Computed values

* Co₂NiTi₅Zr₂ in P4/mbm, no. 127: DFT (r2SCAN) formation enthalpy -0.20 eV/atom
* Ge₃HoNi in Cmmm, no. 65: DFT (r2SCAN) formation enthalpy -0.60 eV/atom
* C₁₂H₉Br₂O₄P in Pc, no. 7: r²SCAN+rVV10 formation enthalpy -0.36 eV/atom
* Au₂La₁₃ in P-1, no. 2: DFT (r2SCAN) formation enthalpy -0.22 eV/atom
* CsTlMnCl4 in P21/m: r²SCAN+U+rVV10 formation enthalpy -1.69 eV/atom
* HfSZr in P3m1, no. 156: DFT (r2SCAN) formation enthalpy -1.19 eV/atom
* GaRu₂V in P4/mmm, no. 123: DFT (r2SCAN) formation enthalpy -0.49 eV/atom
* CuFe₂Pt₈ in C2/m, no. 12: DFT (r2SCAN) formation enthalpy -0.21 eV/atom
* Br₃NiTl in Pnma, no. 62: r²SCAN+U+rVV10 formation enthalpy -0.78 eV/atom
* Cl₆CrCsFe in C2, no. 5: r²SCAN+U+rVV10 formation enthalpy -1.56 eV/atom
* Rb₂AgCmBr₆ in Fm-3m, no. 225: r²SCAN+rVV10 formation enthalpy -1.70 eV/atom
* AlNaO₄Si in P2₁3, no. 198: DFT (r2SCAN) formation enthalpy -2.96 eV/atom [observed: AlNaO4Si (carnegieite): formation enthalpy = -2104.3 kJ/mol (298 K)]
* Cs₂O₄OsRb in C2, no. 5: DFT (r2SCAN) formation enthalpy -1.49 eV/atom
* Na₂O₆OsPb in C2/m, no. 12: DFT (r2SCAN) formation enthalpy -1.32 eV/atom
* Ba₃OSi in Pnma, no. 62: r²SCAN+rVV10 formation enthalpy -1.45 eV/atom
* BaBr₄H₂ in Fdd2, no. 43: r²SCAN+rVV10 formation enthalpy -1.19 eV/atom
* GaV₇ in I4/mmm, no. 139: DFT (r2SCAN) formation enthalpy -0.11 eV/atom
* Cs3HgI3 in R-3: r²SCAN+rVV10 formation enthalpy -1.40 eV/atom
* MgSn₃ in P6₃/mmc, no. 194: DFT (r2SCAN) formation enthalpy 0.10 eV/atom
* Cs₃HoSe₆Y₂ in C2/m, no. 12: r²SCAN+rVV10 formation enthalpy -2.04 eV/atom
* ordered Hf₀.₅Ti₀.₅Cu in Pmmn, no. 59: DFT (r2SCAN) formation enthalpy -0.11 eV/atom
* C6H14Cl2N2O2Zn in P-1: r²SCAN+rVV10 formation enthalpy -0.35 eV/atom
* CdIn2NpCl8 in P2/m: r²SCAN+U formation enthalpy -1.50 eV/atom
* F₆MgTc in P-31c, no. 163: DFT (r2SCAN) formation enthalpy -2.99 eV/atom
* Am₅O₁₂Ta₂ in C2/m, no. 12: DFT (r2SCAN) formation enthalpy -3.22 eV/atom
* NaBe₂(BO₃)F₂ (NBBF) in C2, no. 5: DFT (r2SCAN) formation enthalpy -2.99 eV/atom
* CaMgS₂ in Cmcm, no. 63: DFT (r2SCAN) formation enthalpy -1.97 eV/atom
* B₂GeNb₄Sn in P-6m2, no. 187: DFT (r2SCAN) formation enthalpy -0.53 eV/atom
* CrTa2Se4 in C2/m: DFT (r2SCAN) formation enthalpy -0.85 eV/atom
* H₅K₄O₁₆PS₃ in P1, no. 1: DFT (r2SCAN) formation enthalpy -1.75 eV/atom
* La₃Ni₈Sn in R3m, no. 160: DFT (r2SCAN) formation enthalpy -0.25 eV/atom
* Ba₃P₃Zn in Cmce, no. 64: r²SCAN+rVV10 formation enthalpy -1.06 eV/atom